vdW-DF2 predicts that ZrCdGa₂ (space group No. 123) has a volume per atom of 20.7 Å3/atom.
SevenNet-l3i5 (machine-learned potential) predicts that Li₂CdGeSe₂Te₂ (space group No. 5) has a ΔHf of -0.65 eV/atom.